According to PBE, anatase HfO2 (I41/amd) (-2% biaxial strain in the (001) plane) has a theoretical energy band gap of 4.7 eV. When unstrained HfO2 (amorphous) is measured, the band gap is 5.7 eV (electron energy loss spectroscopy). According to r2SCAN, ordered Cs$_{0.25}$K$_{0.75}$ (Fm$\bar{3}$m) has a theoretical energy band gap of 0.0 eV. At the AM05 level, Ge1 O7 Sc2 Si1 (Cm) (fixed In$_2$GeSiO$_7$ cell) shows a theoretical energy band gap of 4.1 eV. At the PBE+SOC level, Ag1 Ga1 Re2 (P4/mmm) (pressure: 8 GPa) shows a theoretical energy band gap of 0.0 eV. According to r2SCAN, Sc2InN3 (Immm) has a theoretical energy band gap of 1.5 eV. According to LDA, Pt1 Si4 Ti3 (Pm) (ε$_{biax}$ = +1.6% in the (001) plane, all other strains zero) has a theoretical energy band gap of 0.0 eV. According to PBE+D3(BJ), Mo1 S8 Ta1 W2 (Pmm2) (+2.25% shear deformation between [100] and [001]) has a theoretical energy band gap of 0.0 eV. According to HSE06+D3(BJ)-ATM, Ba1 Hf2 O6 Sr1 (Imm2) (pressure: 10 GPa) has a theoretical energy band gap of 5.7 eV. According to r2SCAN, V5CN4 (R-3m) (+2% biaxial strain in the (11-20) plane) has a theoretical energy band gap of 0.0 eV. At the r2SCAN level, Ga1 In1 Lu2 O6 (P$\bar{6}$m2) shows a theoretical energy band gap of 2.8 eV. According to GW (G₀W₀@PBEsol), tetragonal lead(II) titanate has a theoretical energy band gap of 3.5 eV. According to PBEsol, Nb1 O4 V1 (Pmn2$_1$) (+1.5% uniaxial deformation along [010]) has a theoretical energy band gap of 0.0 eV.